Computed values

| Formula | System | Theory | La Bader charge [e] | Overall QTAIM (Bader) charge of the ligands [e] | Displacement of the La atom away from the surface [Å] | Smallest bond length linking the lanthanum atom to the surface [Å] | Nb(La–surface), remaining |
|---|---|---|---|---|---|---|---|
| (10-10) facet of LaCl3 | top La atom (originally bonded to 8 Cl) carrying 2 NMe2 (the surface has 2 Cl fewer), A = 1.96 nm² per surface cell | r²SCAN+rVV10 | 2.11 | -1.22 | 0.17 | 2.94 | 6 |